GaNb2Ta (No. 123) by DFT (r2SCAN) -> bulk modulus B0 183 GPa
Ga8Mg2Pd (No. 123) by DFT (r2SCAN) -> nearest-neighbour bond length d(Pd–Ga) 2.56 Å, shortest Ga–Ga bond length 2.81 Å, nearest-neighbour bond length d(Mg–Ga) 2.91 Å
Fe2Nb (No. 227) by DFT (r2SCAN) (remark: metallic, and in good metals electrons carry most of the heat) -> Pugh ratio (K/G) 1.98, longitudinal sound velocity vL 6.00 km/s, shear sound velocity 3.30 km/s, Debye-averaged speed of sound 3.67 km/s, Debye temperature 458 K, minimum lattice contribution to the thermal conductivity 1.2 W m-1 K-1
InLa3Pt (No. 11) by DFT (r2SCAN) -> magnetic moment per atom 0.05 μB/atom
S3SbY (No. 11) by r2SCAN+rVV10 -> volume 23.0 Å^3/atom
Mn2TiAl (P4/mmm) by DFT (r2SCAN) -> magnitude of CQ(Ti) 19.2 MHz, position of the highest-frequency peak in the titanium NQR spectrum 4.12 MHz, electric field gradient Vzz at Al -1.64 ×10²¹ V/m², quadrupole asymmetry parameter for aluminum 0.00, magnitude of CQ(Al) 5.80 MHz, position of the highest-frequency peak in the aluminum NQR spectrum 1.74 MHz
CuMnSrTe3 (No. 11) by r2SCAN+rVV10 -> bulk resistivity times mean free path along the axis where the product is largest 77.1 ×10⁻¹⁶ Ω m², degree of spin polarization of the current 63 %
Al3Pt2Zn (No. 26) by DFT (r2SCAN) -> nearest-neighbour bond length d(Pt–Al) 2.50 Å, nearest-neighbour bond length d(Zn–Al) 2.66 Å
SbSiV6 (No. 200), Mössbauer hyperfine parameters of 121Sb by DFT (r2SCAN) -> Sb Mössbauer isomer shift with respect to InSb 3.43 mm/s, Sb quadrupole interaction eQV_zz 0.00 mm/s
AlSc6Zr (No. 65) by DFT (r2SCAN) -> enthalpy of formation -0.05 eV/atom
Al2NbTi3 (No. 164) by DFT (r2SCAN) -> Im ε_inter at ħω = 0.5 eV 52, Im ε_inter at ħω = 0.75 eV 42, Im ε_inter at ħω = 1 eV 32, Im ε_inter at ħω = 1.25 eV 28, Im ε_inter at ħω = 1.5 eV 24, Im ε_inter at ħω = 2 eV 25
BLa3O9Te (No. 173) by r2SCAN + spin-orbit coupling -> VB spin splitting 1 meV, CB spin splitting 0.00 meV
Rb2Te2Zn (No. 72) by r2SCAN+rVV10 -> energy offset between the first and second valence bands 0.00 eV
Cs3Nb2S11 (No. 14) by r2SCAN+rVV10 -> Pugh ratio (K/G) 2.79, longitudinal sound velocity vL 2.79 km/s, shear sound velocity 1.37 km/s, Debye-averaged speed of sound 1.54 km/s, Debye temperature 149 K, minimum lattice contribution to the thermal conductivity 0.33 W m-1 K-1
CeTc4P2 (Cmmm) by DFT (r2SCAN) -> volume 15.9 Å^3/atom
Br3LiNa2 (No. 71) by r2SCAN+rVV10 -> energy offset between the first and second valence bands 0.00 eV
Sr3Pt4In7 (C2/m) by DFT (r2SCAN) -> calculated energy gap 0.00 eV
KLiSe3Th (No. 63) by r2SCAN+rVV10 -> centre of gravity of the occupied Se 4p states with respect to the top of the valence band -1.18 eV
HfSc2Se4 (No. 12) by DFT (r2SCAN) -> plasma energy 1.34 eV, vF,rms 2.91 ×10⁵ m/s, bulk resistivity × electron mean free path 82.1 ×10⁻¹⁶ Ω m², min. plasma freq. 1.25 eV, maximum plasma frequency 1.44 eV, resistivity–mean free path product along the best axis 69.4 ×10⁻¹⁶ Ω m²
AgCe3GeS7 (No. 173) by DFT (r2SCAN) -> nearest-neighbour bond length d(Ge–S) 2.19 Å, nearest-neighbour bond length d(Ag–S) 2.44 Å, nearest-neighbour bond length d(Ce–S) 2.90 Å
Pd2PuSi2 (No. 139) by DFT (r2SCAN) -> size of the spin moment per plutonium atom with spin-orbit interaction included 4.64 μ_B
Ba2CuRhSb2 (No. 187) by r2SCAN+rVV10 -> calculated energy gap 0.00 eV
Ga5HfRh6 (No. 65) by DFT (r2SCAN) -> mean Bader effective charge QB of Hf 1.74 e, mean Bader effective charge QB of Rh -0.77 e, mean Bader effective charge QB of Ga 0.57 e
CaN4NiPu2 (No. 63) by DFT (r2SCAN) -> volume 14.0 Å^3/atom
Fe4MgO36P12 (No. 1) by r2SCAN+U -> mean Bader effective charge QB of Mg 1.78 e, mean Bader effective charge QB of Fe 1.87 e, mean Bader effective charge QB of P 3.89 e, mean Bader effective charge QB of O -1.55 e
BaLi2O4Si (No. 185) by DFT (r2SCAN) -> modulus of elasticity in shear 41.5 GPa, modulus of elasticity 106 GPa, Poisson's ratio 0.28, theoretical density 4.03 g/cm³, bulk modulus B 81.5 GPa, universal anisotropy 0.11
C15H12F3N3 (No. 2) by r2SCAN+rVV10 -> electron mass 9° off the a-axis 3.8 m_0, electron mass 7° off the [11−1] direction 18 m_0
CeCs2Np2S6 (No. 12) by hybrid DFT (HSE06) -> calculated energy gap 1.73 eV
NaO8Pd6Y (No. 200) by hybrid DFT (HSE06) -> calculated energy gap 0.47 eV
CuGdO2 (No. 166) by DFT (r2SCAN) -> E(VB) − E(VB−1) in the spin channel of the valence-band maximum 0.00 eV
AsMgPd (No. 129) by DFT (r2SCAN) -> nearest-neighbour bond length d(Pd–As) 2.63 Å, nearest-neighbour bond length d(Mg–As) 2.66 Å
C9H9NO3S (P-1) by hybrid DFT (HSE06) -> calculated energy gap 3.43 eV